Calculated properties

With r2SCAN with semicore states, we obtain for a Ga atom (bonded to 4 O at 1.79 to 1.90 Å) in a-InGaZnO4 model prepared by cooling at 270 K/ps (melt-quench model no. 3, without defects) (remark: such values missed their lab check; a learned potential made the glass; the sign means little, as η is near 1) a quadrupole coupling C_Q of ⁷¹Ga of -18.7 MHz.